Compound	Symmetry	System	Functional	Remark	Result
Sc2HfZn6 (10-10)	P6/mmm	19.3 Å film	optB88-vdW	-	density of states within about 0.2 eV of the Fermi level 0.817 states/eV per atom
Nb3VMo2Si4	Amm2	-	vdW-DF	-	density of states within about 0.4 eV of the Fermi level 0.691 states/eV per atom
YSc3Rh4Te4	P-43m	-	HSEsol	-	calculated band gap 0.99 eV
MgSiO3 post-perovskite	-	Se-for-Si substitution (Se_Si), 16.7% Se	HSE06 hybrid DFT	-	lattice constant a 2.740 Å; lattice constant b 9.186 Å; lattice constant c 6.774 Å; mean distance from the doped site to its 6 nearest neighbours 1.992 Å; change in volume per atom 5.398 %
TiNi6Ge	P4/mmm	neutral Ge-site vacancy (V_Ge), 32-atom cell	r2SCAN meta-GGA	-	density of states within about 0.4 eV of the Fermi level 0.791 states/eV per atom
Mg5PtZn4	P4/mmm	neutral antisite Pt on the Zn sublattice (Pt_Zn) (8-fold site), 40-atom cell	HSE06 hybrid DFT	-	density of states within about 0.4 eV of the Fermi level 0.257 states/eV per atom
gamma-VH2	Fm-3m	Sn-for-vanadium substitution (Sn_V), 1 in 16	AM05	doubtful: it includes the strain energy of another functional's geometry	substitution energy 6.10 eV
NbRh	P4/mmm	In-for-Nb substitution (In_Nb), 25% In	WC	-	density of states within about 0.4 eV of the Fermi level 0.815 states/eV per atom
Hg2MgCd5Te8	Pm	-	PET-OMat-S (machine-learned potential)	-	transverse speed of sound in a polycrystal 1.492 km/s; elastic Debye temperature 150.5 K
Y2Cu2Ga (010)	C2/c	8.1 Å film	HSE06 hybrid DFT	-	work function 3.36 eV
PtBr3	C2/c	-	GGA-PBEsol	doubtful	hole mass (harmonic mean over directions) 1.606 m_e
YZnPS	R-3m	-	HSE06+D3	-	calculated band gap 1.83 eV